Crystal  System  Functional  Remark  Net s spin on the atom (in its PAW sphere) [electrons]  Net p spin on the atom (in its PAW sphere) [electrons]  Net d spin on the atom (in its PAW sphere) [electrons]
InGaZnO₄ in the amorphous state  Ga atom (neighbours O at 1.79, 1.83, 1.88 and 1.89 Å; nearest metal Ga at 3.08 Å; 4.19 Å from the defect) at interstitial H (charge 0; as H on metal; nearest metals Zn at 1.7 Å, Zn at 2.7 Å, Zn at 2.8 Å, Ga at 2.9 Å and Zn at 3.0 Å)  LAK on r2SCAN geometries  a learned potential made the glass; this form is never the stable one in HSE06  0.001  0.004  0.002